Simulation summary

We ran HSEsol on Ti3Rh2NiGaAl2 (#38) and found that its N(E) within ~0.4 eV of E_F is 0.217 states/eV per atom.

When a Zn-for-Au substitution in PdAuAg6 (#187) (substitution level 1/6) is calculated with PBEsol, the N(E) within ~0.4 eV of E_F is 0.270 states/eV per atom.

We ran HSE06 on a Mn-for-Cu substitution in θ-Al2Cu (#140) (Mn doping level: 6.25%) and found that its N(E) within ~0.4 eV of E_F is 0.295 states/eV per atom, its spin polarization near the Fermi level is 1.94 %, its total spin magnetic moment of the cell is 3.902 Bohr magnetons and its largest atomic spin magnetic moment is 3.703 Bohr magnetons.

We ran PBEsol on the neutral Fe vacancy (site 2 of 3) in Fe5Al2 (#166) (simulation box of 28 atoms) and found that its N(E) within ~0.4 eV of E_F is 0.808 states/eV per atom, its spin polarization near the Fermi level is -23.29 %, its total spin magnetic moment of the cell is 38.43 Bohr magnetons and its largest atomic spin magnetic moment is 2.419 Bohr magnetons.